Calculated properties

PET-OMat-S (machine-learned potential) predicts that VMn3Na2O8 [R-3m] has a min. optical phonon freq. at Γ (imag. as negative) of -379.2 cm^-1.

MACE-MPA-0 (machine-learned potential) predicts that Al2CoRu [P4/mmm] has a min. optical phonon freq. at Γ (imag. as negative) of 164.2 cm^-1.

vdW-DF2 predicts that ordered Ca0.5Sr0.5O2 [I422] (uniaxial [001] strain of -1.5%) has a min. optical phonon freq. at Γ (imag. as negative) of 170.5 cm^-1.

DFT (PBEsol) predicts that ordered Ge1.5Si1.5N4 [P-6] (+2.4% biaxial (0001) strain at constant perpendicular cell length) has a min. optical phonon freq. at Γ (imag. as negative) of 137.1 cm^-1 and a direction-averaged optical dielectric constant of 4.864.

r²SCAN+D3(BJ) predicts that rock-salt LiCl [Fm-3m] (biaxially strained by +1% in the (001) plane) (remark: doubtful) has a min. optical phonon freq. at Γ (imag. as negative) of 241.1 cm^-1.

Stillinger-Weber (force field) gives ordered Cd0.75Hg0.25Te0.5Se0.5 [Pm] a min. optical phonon freq. at Γ (imag. as negative) of 49.08 cm^-1.

DFT (PBE) predicts that AgPdMg2 [P4/mmm] (biaxially strained by +1.2% in the (110) plane) has a min. optical phonon freq. at Γ (imag. as negative) of 88.01 cm^-1.

DFT (PBE) gives ZnGeN2 [R3m] (sheared by +0.75% between the [11-20] and [1-100] axes) a min. optical phonon freq. at Γ (imag. as negative) of 120.3 cm^-1.

DFT (PBEsol) predicts that MgHg2STe2 [Imm2] (uniaxial [100] strain of -1%) has a min. optical phonon freq. at Γ (imag. as negative) of 12.46 cm^-1.

GFN1-xTB (tight binding) gives Ge3Si11 [R3m] a min. optical phonon freq. at Γ (imag. as negative) of 44.03 cm^-1.

PET-OMat-S (machine-learned potential) gives tetragonal PbTiO3 [P4mm] a min. optical phonon freq. at Γ (imag. as negative) of 93.90 cm^-1.

CHGNet 0.3.0 (machine-learned potential) predicts that MoTiHf2O8 [P2] has a min. optical phonon freq. at Γ (imag. as negative) of 68.27 cm^-1.